Calculated properties

Within r2SCAN, the Al-Mo-Cu compound Al$_3$Mo$_2$Cu (P4/mmm) (+2% biaxial strain in the (001) plane, other dimensions held) is found to have a mean nearest-neighbor separation of 2.642 Å, a minimum first-shell coordination distance d$_{min}$ of Mo of 2.497 Å and a largest Mo–ligand distance in the first coordination shell of 2.872 Å.
Within r2SCAN, the Ru-Nb compound RuNb$_3$ (P2$_1$/m) (on the lattice of RuMo3) is found to have a mean nearest-neighbor separation of 2.648 Å and a Nb-site bond length averaged over the 12 nearest neighbours of 2.817 Å.
Al$_3$Ge$_2$La$_2$LuNi (Amm2) (+3% uniaxial strain along [010], other dimensions held) was studied in r2SCAN, where its mean nearest-neighbor separation equals 2.738 Å, its minimum first-shell coordination distance d$_{min}$ of Ni equals 2.614 Å and its largest Ni–ligand distance in the first coordination shell equals 3.039 Å.
HfZrTaS6 (R3) (on the lattice of HfZrTaSe6) was studied in r2SCAN+D3(BJ), where its mean nearest-neighbor separation equals 2.515 Å and its S-site bond length averaged over the 3 nearest neighbours equals 2.552 Å.
Within r2SCAN, molybdenum aluminum carbide (Mo$_5$Al$_2$C$_3$) (R$\bar{3}$m) (on the lattice of Cr5Al2C3) is found to have a mean nearest-neighbor separation of 2.147 Å and an average first-shell bond length around the Mo site of 2.059 Å.
Within r2SCAN, the La-Ag-In compound LaAgIn$_5$ (P4/mmm) (-2.25% biaxial strain in the (001) plane, other dimensions held) is found to have a mean nearest-neighbor separation of 2.966 Å, a minimum first-shell coordination distance d$_{min}$ of Ag of 2.838 Å and a largest Ag–ligand distance in the first coordination shell of 2.838 Å.
Within r2SCAN, cesium fluoride (CsF) (Fm$\bar{3}$m) (on the lattice of TlF) is found to have a mean nearest-neighbor separation of 2.780 Å and a Cs-site bond length averaged over the 6 nearest neighbours of 2.780 Å.
Within r2SCAN, NiAu6 (R-3m) (remark: doubtful) is found to have a mean nearest-neighbor separation of 2.718 Å, a lattice parameter c of 19.57 Å and an average first-shell bond length around the Au site of 2.934 Å.
Within PBEsol, a sheet of NpSO5 (+2.4% biaxial strain in its plane) is found to have a mean nearest-neighbor separation of 1.637 Å, a z$_{max}$ − z$_{min}$ of the atomic positions of 3.356 Å, a minimum first-shell coordination distance d$_{min}$ of O of 1.549 Å and a largest O–ligand distance in the first coordination shell of 1.749 Å.
Within PBEsol, GaAsS4 (I-4) (on the lattice of InAsS4) is found to have a mean nearest-neighbor separation of 2.215 Å and a Ga-site bond length averaged over the 4 nearest neighbours of 2.300 Å.
the Mn-Pt compound MnPt$_7$ (I4/mmm) (+2.25% uniaxial strain along [001], other dimensions held) was studied in PBEsol (remark: doubtful: the k-mesh, or the interpolation on it, may be too coarse), where its mean nearest-neighbor separation equals 2.766 Å, its minimum first-shell coordination distance d$_{min}$ of Mn equals 2.766 Å and its largest Mn–ligand distance in the first coordination shell equals 2.783 Å.
Within r2SCAN+rVV10, BiSbSnTe$_4$ (P2$_1$/m) (on the lattice of GeBiSbTe4) is found to have a mean nearest-neighbor separation of 3.022 Å and a Sn-site bond length averaged over the 6 nearest neighbours of 3.109 Å.
Within PBEsol, ordered Ag$_2$ZnSiSe$_{0.5}$S$_{0.5}$Te$_3$ (P1) (on the lattice of Ag4Cd2Si2SeSTe6) is found to have a mean nearest-neighbor separation of 2.503 Å and a Zn-site bond length averaged over the 4 nearest neighbours of 2.676 Å.
Within HSE06, Ge2Te5 (C2/m) (+1.8% shear strain between [100] and [010]) is found to have a mean nearest-neighbor separation of 2.734 Å, a minimum first-shell coordination distance d$_{min}$ of Te of 2.639 Å and a largest Te–ligand distance in the first coordination shell of 3.302 Å.
S$_4$Sn$_3$Te$_2$ (P3m1) (+2% biaxial strain in the (0001) plane, other dimensions held) was studied in r2SCAN+D3(BJ), where its mean nearest-neighbor separation equals 2.696 Å, its minimum first-shell coordination distance d$_{min}$ of Te equals 2.889 Å and its largest Te–ligand distance in the first coordination shell equals 2.895 Å.
Within r2SCAN, ordered Au$_2$SiTe$_{0.5}$Se$_{2.5}$ (Cm) (on the lattice of Ag4Si2TeSe5) is found to have a mean nearest-neighbor separation of 2.409 Å and an Au-site bond length averaged over the 4 nearest neighbours of 2.698 Å.
Within r2SCAN, Ag$_3$Cd$_2$O$_6$Sb (C2/m) (on the lattice of Ag3Cd2BiO6) is found to have a mean nearest-neighbor separation of 2.096 Å and a Sb-site bond length averaged over the 6 nearest neighbours of 2.019 Å.
Within r2SCAN, ε-Au$_3$In (+1.5% shear strain between [010] and [100]) is found to have a mean nearest-neighbor separation of 2.901 Å, a minimum first-shell coordination distance d$_{min}$ of In of 2.895 Å and a largest In–ligand distance in the first coordination shell of 3.037 Å.
magnesium silicide (Mg$_2$Si) (Fm$\bar{3}$m) (+2.4% uniaxial strain along [111], other dimensions held) was studied in r2SCAN, where its mean nearest-neighbor separation equals 2.749 Å, its minimum first-shell coordination distance d$_{min}$ of Si equals 2.749 Å and its largest Si–ligand distance in the first coordination shell equals 2.802 Å.
BaCaCuGe$_3$Zn$_4$ (P$\bar{4}$m2) (+3% biaxial strain in the (001) plane, other dimensions held) was studied in r2SCAN, where its mean nearest-neighbor separation equals 2.727 Å, its minimum first-shell coordination distance d$_{min}$ of Zn equals 2.485 Å and its largest Zn–ligand distance in the first coordination shell equals 2.772 Å.
Within r2SCAN, chromium boride (Cr$_2$B$_3$) (Cmcm) (+3.6% shear strain between [100] and [001]) is found to have a mean nearest-neighbor separation of 1.899 Å, a minimum first-shell coordination distance d$_{min}$ of B of 1.700 Å and a largest B–ligand distance in the first coordination shell of 1.762 Å.
Within HSE06, Ga$_5$In$_2$P$_6$Sb (R3m) (+2.25% biaxial strain in the (0001) plane, other dimensions held) is found to have a mean nearest-neighbor separation of 2.423 Å, a minimum first-shell coordination distance d$_{min}$ of Sb of 2.580 Å and a largest Sb–ligand distance in the first coordination shell of 2.831 Å.
Within r2SCAN, TaMoPt4 (Pmmm) (on the lattice of VMoPt4) is found to have a mean nearest-neighbor separation of 2.724 Å and a Ta-site bond length averaged over the 12 nearest neighbours of 2.762 Å.
Within r2SCAN, Pd3Si4 (C2/m) (+2% biaxial strain in the (001) plane, other dimensions held) is found to have a mean nearest-neighbor separation of 2.466 Å, a minimum first-shell coordination distance d$_{min}$ of Si of 2.368 Å and a largest Si–ligand distance in the first coordination shell of 2.795 Å.